crystal, symmetry, theory, incompressibility [GPa]
Mo3Co5, Cmmm, r²SCAN, 279
CoIr3In8, P422, MACE-MPA-0 (machine-learned potential), 71
orthorhombic Cs3H2F, "Immm, #71", r²SCAN, 14
tetragonal Co2CuAl4, "I4/mmm, #139", GGA-PBEsol, 117
tetragonal ordered Sr0.5Ca1.5Zn, "P4/mmm, #123", PET-OMAD-S (machine-learned potential), 24
AuZnGe, F-43m, SevenNet-l3i5 (machine-learned potential), 80
tetragonal ScPd2Cu, "I4/mmm, #139", GGA-PBEsol, 154
monoclinic ScCuSSe, "C2/m, #12", GGA-PBEsol, 70
orthorhombic Ag2AsS3, "Imm2, #44", GGA-PBEsol, 58
monoclinic Hf2TiMoSi2, "P2_1/m, #11", PET-MAD-S 1.6 (machine-learned potential), 144
cubic HfTaFe4, "F-43m, #216", HSE, 155
monoclinic HgSnS, "P2_1/m, #11", GGA-PBEsol, 23
monoclinic Al5NAs4, "Cm, #8", PET-MAD-S 1.6 (machine-learned potential), 81
tetragonal Ti2Co2Cu, "P4/mbm, #127", GGA-PBEsol, 177
hexagonal CaYS2, "P6_3/mmc, #194", SevenNet-0 (machine-learned potential), 68
CaLaAl2Si2, C2/m, r²SCAN, 67